HSE06 on r²SCAN+rVV10 geometries predicts that non-polar orthorhombic (Pbcn) HfO2 with Al on 12.5% of the cation sites and compensating vacancies on 3.12% of the O sites, with the dopants clustered on neighbouring sites (no applied stress or strain, modeled with a Hf28Al4O62 cell) (remark: not checked against measurements) has an energy relative to the polar Pca21 phase of -14.5 meV per formula unit.
rev-vdW-DF2 with HSE06 band edges gives interstitial Si in wurtzite AlN (P63mc) (with the pure elements as reservoirs) (remark: a lower state may be missing; an unsure finite-size correction; not checked against measurements) a formation energy with Fermi level in mid gap of 7.77 eV and a most stable charge with Fermi level in mid gap of 2 e.
PBE0-D3(BJ)/SMD//B3LYP-D4 with 12 explicit outer waters predicts that the exchange reaction C2H5NO2 + [TeO(OH)5]⁻ ⇌ H2O + [TeO(C2H4NO2)(OH)4]⁻ in aq. solution (ligand, in any protonation state: glycinate) (remark: not checked against measurements, and ωB97M-V/SMD's mean absolute error on binding constants is 1.8 log units) has a log10 of the equilibrium constant at 25 °C of -4.8.
r²SCAN+rVV10 gives EtOH adsorbed on bare β-Si3N4(0001) (adsorbed as the whole molecule, 0.67 per square nanometre) (remark: the surface is metastable, as it has a lower form; at best metastable, as a reacted form is lower in r2SCAN+rVV10) a shortest bond from adsorbate H to surface Si of 1.94 Å and a largest change in C-H bond length on adsorption of 0.038 Å.
r²SCAN+rVV10 gives one Kr atom in amorphous SiO2 (low density) (at the saddle point of the hop through one cell's limiting aperture, a ring window of 8 Si and 8 O atoms, centered 2.72 Å from the closest atom of the undeformed glass, nearest contact Kr–O 2.95 Å) (remark: the glass is a bond-switching model) a harmonic wavenumber of the guest with the glass held still (highest mode) of 120 cm-1 and a harmonic wavenumber of the guest with the glass held still (2nd highest mode) of 70 cm-1.
GGA-PBEsol gives Cu in an interstitial position (Cu_i) in m-zirconium oxide (ground-state configuration along the migration path) (remark: a rival form or path lies close; the supercell may bias an open shell's anisotropy; not checked against measurements) a lowest principal value of the elastic dipole (positive if it expands the crystal) (charge +2, Fermi level at the valence band top) of 0.9 eV, a middle principal value of the elastic dipole (positive if it expands the crystal) (charge +2, Fermi level at the valence band top) of 7.9 eV and a highest principal value of the elastic dipole (positive if it expands the crystal) (charge +2, Fermi level at the valence band top) of 11.3 eV.
HSE06 gives an O vacancy near the interface of amorphous HfO2 on amorphous InGaZnO4 (6.4 Å into the amorphous InGaZnO4 from interface 1, at a site bonded to 1 Ga + 2 In + 1 Zn) (remark: one site in one model; a metastable level; the glass itself may hold the carrier; this method missed its lab check) a transition level above valence band of amorphous InGaZnO4 (+1/0) of 1.98 eV, a transition level below conduction band of amorphous InGaZnO4 (+1/0) of 0.65 eV, a transition level above valence band of amorphous HfO2 (+1/0) of 1.74 eV and a transition level below conduction band of amorphous HfO2 (+1/0) of 3.81 eV.
ωB97M-V/SMD//B3LYP-D4 with 12 explicit outer waters gives the ligand substitution reaction [Ir(H2O)6]³⁺ + NH3 → [Ir(NH3)(H2O)5]³⁺ + H2O in water (remark: this method missed its lab check; the method's mean absolute error on like measurements is 1.8 log units) a log10 of the binding constant at 25 °C of 12.0 and a standard Gibbs energy of reaction at 25 °C of -68.7 kJ/mol.
ωB97M-V/SMD//B3LYP-D4 with 12 explicit outer waters plus a DLPNO-CCSD(T) correction found without them predicts that the ligand exchange [WO2(OH)2(H2O)2] + C4H6O6 → [WO(C4H4O6)(OH)2(H2O)] + 2 H2O in water (ligand, in any protonation state: L-tartrate) (remark: not checked against measurements, and ωB97M-V/SMD's mean absolute error on binding constants is 1.8 log units) has a log10 of the equilibrium constant at 25 °C of 0.9.
optB88-vdW//r²SCAN+rVV10 gives the reaction O-H* + MoO2Cl2 → O-MoO2Cl* + HCl at a full inhibitor layer of trimethoxy(propyl)silane (bound by Si(nPr)(OMe)3 + H* → SiC5H13O2* + CH4O; 2.5 per nm²) on amorphous HfO2 with 6.7 OH per nm² (1.19 nm² cell) (remark: not checked against measurements; from a constrained structure, not a true saddle; one patch of a glass that a learned potential made) a transition-state energy (relative to the separated reactants) of 0.91 eV, an activation barrier (from the adsorbed state) of 1.43 eV and a shift of the transition-state energy by the inhibitor (inhibited less uninhibited surface, each at its best site) of 1.88 eV.
HSE06 on r²SCAN geometries gives an O atom (bonded to 3 In; 2.81 Å from the defect) at interstitial H (charge -1; as a hydroxyl; nearest metals Ga at 2.7 Å, Zn at 2.7 Å, In at 2.9 Å, In at 2.9 Å and In at 3.1 Å) in a-In–Ga–Zn–O with cation ratio In:Ga:Zn = 2:2:1 (remark: such values missed their lab check; a learned potential made the glass; metals trap two of the electrons, and in HSE06 such forms are almost never as stable as charge +1) a quadrupole coupling C_Q of ¹⁷O of 5.72 MHz.
RPBE predicts that S solute atom at the Σ3 (112) symmetric tilt grain boundary about [1-10] in fcc Ir (Γ = 1/0.72 atoms/nm²) (remark: only its sign in r2SCAN was checked against measurements) has a Rice-Wang change in the work of separation per solute atom (negative if embrittling) (solute left where the cleavage finds it) of -2.35 eV.